| Crystal | Symmetry | System | Method | Remark | Result |
|---|---|---|---|---|---|
| tetragonal intermetallic HfScMn4Al8 | P4/mmm | - | rVV10 | - | atomic volume 15.1 Å³/atom |
| orthorhombic CrEuO3 (100) | - | t_film = 8.1 Å | hybrid DFT (HSE06) | not the ground state | valence band maximum below the vacuum level 5.65 eV |
| InGaB2As3Sb | P1 | - | r2SCAN+D3(BJ) | doubtful: it includes the strain energy of another functional's geometry | formation energy 0.06 eV per atom |
| orthorhombic Ca2O2S2Sn | Pbam | - | GAM | - | theoretical VBM–CBM gap 1.15 eV |
| tetragonal calcium platinum copper germanide (Ca2Pt4CuGe3) | P-4m2 | neutral vacant platinum site (site 2 of 3), supercell size: 30 atoms | BEEF-vdW | - | density of states within about 0.4 eV of the Fermi energy 0.449 states/eV per atom |
| CaTiN2 | Pmmn | (100) surface, 9.0 Å film | HISS | doubtful: it includes the strain energy of another functional's geometry | surface energy 1.41 J/m2 |
| intermetallic Ag4Cu5 | - | (001) film, slab thickness ca. 12 Å, Miller indices {531} in the underlying cubic lattice, Al substitution at the outermost Ag positions | DFT (r2SCAN) | - | density of states within about 0.2 eV of the Fermi energy 0.330 states/eV per atom |
| tetragonal Br2Cs2I4Nb | I4/mmm | neutral bromine interstitial, supercell size: 36 atoms | DFT (PBEsol) | - | density of states within about 0.4 eV of the Fermi energy 0.685 states/eV per atom |
| Cu2TlInS4 | I-4 | Si substituting for Tl, 1 in 4 | DFT (PBEsol) | - | theoretical HOMO-LUMO gap 0.000 eV |
| orthorhombic niobium gold carbide (Nb2AuC) | Cmcm | - | DFT (r2SCAN) | - | density of states within about 0.4 eV of the Fermi energy 0.515 states/eV per atom |
| tetragonal intermetallic Sc3CoIn2 | P4/mmm | - | hybrid DFT (HSE06) | - | theoretical VBM–CBM gap 0.00 eV |
| Si2CN4 | Aea2 | Mn substituting for Si, 25% Mn | PBEsol+U+SOC | - | total spin moment per cell 2.999 μ_B; largest local magnetic moment (spin contribution) 3.243 μ_B; largest absolute orbital contribution to an atom's magnetic moment 0.030 μ_B |